InB3N3As in P3m1, no. 156 by PET-OMAD-S (machine-learned potential) -> C11 313.6 GPa, C12 87.06 GPa, C13 4.64 GPa, C33 2.70 GPa, C44 -0.38 GPa
VCr in Pm-3m by WC -> density of states N(E) averaged over approximately EF ± 0.2 eV 0.950 states/eV per atom, mean Fermi speed 4.674 10⁵ m/s